HSE06-D3(BJ) run on amorphous SiO2 with 4.1 OH per nm², band of the Si-O stretch of OH bonded to Si (mixed with the motion of the slab's own bonds; the lower in wavenumber of 2 such; 3 modes per cell), 1.5 nm² cell (remark: not checked against measurements; one small patch, and a learned potential made the glass) finished: IR intensity per cell from the dynamic dipole normal to the surface = 63 km/mol